| compound | space group | system | theory | remark | result |
|---|---|---|---|---|---|
| Cu (copper) | - | slab cut parallel to the (0001) plane, t ≈ 15 Å, outermost Cu atoms replaced with Au | PBE | - | density of states within about 0.2 eV of the Fermi energy 0.304 states/eV per atom |
| Nb2WMo2 | #12 | - | PBEsol | - | density of states within about 0.2 eV of the Fermi energy 0.533 states/eV per atom |
| CaHfPt2 | Amm2 | - | LDA | - | density of states within about 0.2 eV of the Fermi energy 0.509 states/eV per atom; mean Fermi speed 4.616 10⁵ m/s |
| CePtSi2 (001) | #63 | film thickness 8.5 Å | PBE | doubtful | density of states within about 0.2 eV of the Fermi energy 1.524 states/eV per atom; spin polarisation in the vicinity of the Fermi level 9.35 % |